Within the Boltzmann equation for a metal (on r²SCAN's electron-phonon coupling, with PBEsol's spin-orbit correction), InPtY (P$\bar{6}$2m) is found to have a mean free path of electrons at 300 K of 4.62 nm, a phonon-limited resistivity at 300 K in r2SCAN, with any correction for spin-orbit coupling of 50.55 μΩ cm, a resistivity at 300 K of a square wire 8 nm wide in r2SCAN, with any correction for spin-orbit coupling of 34.7 μΩ cm, a Drude lifetime of the electrons at 300 K in r2SCAN, with any correction for spin-orbit coupling of 8.1 fs, a ratio of the highest to the lowest resistivity by direction in r2SCAN, with any correction for spin-orbit coupling of 2.55 and a phonon-limited resistivity at 300 K along the best direction in r2SCAN, with any correction for spin-orbit coupling of 30.07 μΩ cm. Within HSE, CaGeMgO$_4$ (Pnma) is found to have a computed band gap of 5.6 eV. Ag$_2$GaInTe$_4$ (100) (I$\bar{4}$) was studied in r²SCAN+rVV10 (remark: perhaps lowered by a distortion), where its surface energy equals 0.6 J/m². Within phonons alone in r²SCAN, at 300 K, Sc4N3 (R-3m) is found to have a mean free path of electrons at 300 K in r2SCAN, with any correction for spin-orbit coupling of 12.0 nm and a phonon-limited resistivity at 300 K of 23.14 μΩ cm. Within an index that was given by hand, CaCo3V4O12 (Im-3) (gap: HSE06, wavelength: 193, period: 100, width: 30, height: 150) (remark: with an index that was given by hand) is found to have a wire-grid extinction ratio at 193 nm of 22.5 dB, a wire-grid transmittance at 193 nm of 28 %, a film's refractive index n at 193 nm of 1.74 and a film's extinction coefficient k at 193 nm of 1.33. Within strained cells' levels (r²SCAN, without spin-orbit coupling), Sr3Al2O6 (I4/mmm) is found to have an electrons' deformation potential of 1.8 eV. hexagonal InO$_3$Y (P6$_3$cm) (gap: own, wavelength: 2000, height: 400) was studied in MPB, on r²SCAN, where its least pitch of two waveguides at 2000 nm equals 3001 nm. Within HSE, O$_4$Sn$_3$Sr (P$\bar{6}$2c) is found to have a computed band gap of 2.4 eV. Within r²SCAN, Zr3Mn4Si4 (Immm) is found to have a largest atomic moment of 2.97 μB, a magnetisation of 0.00 T, a size of the spin polarisation at Fermi level of 0.00 % and a lead of parallel spins over the best other order of -67 meV per magnetic atom. CoNd₅Te₂ (Pbam, No. 55) was studied in r²SCAN, where its density equals 7.37 g/cm³, its energy above competing phases equals 1 meV/atom and its states at Fermi level equals 0.76 per eV per atom. Within HSE, Ca$_2$OSe (Pmmn) is found to have a volume of 21 Å³ per atom. Pd5ZnAl2 (Pbam) was studied in r²SCAN+rVV10, where its bulk modulus equals 181 GPa. LiS$_2$Sn (R$\bar{3}$m) was studied in r²SCAN+rVV10, where its bulk modulus equals 54 GPa. Within r²SCAN+rVV10, Ba$_4$SSe$_3$ (I4/mmm) is found to have a volume of 35 Å³ per atom. C$_4$N$_4$Te (P2$_1$2$_1$2$_1$) was studied in evGW0, where its computed band gap equals 4.1 eV. Within r²SCAN+DMFT at 600 K, NiO$_2$Pt (R$\bar{3}$m) (remark: with mostly assumed scattering) is found to have a paramagnet's electronic thermal conductivity at 600 K by DMFT of 66.7 W/(m K).